Calculated properties

| Crystal | Space group | Case | Functional | Remark | Highest zone-center phonon frequency [cm⁻¹] |
|---|---|---|---|---|---|
| cubic CaO3Si perovskite | No. 221 | +2% uniaxial strain along [001], other dimensions held | HSE06 hybrid DFT | without LO-TO splitting | 731 |
| Ca2HfO6Sn | No. 12 | on the lattice of Sr2HfSnO6 | r2SCAN meta-GGA | without LO-TO splitting | 728 |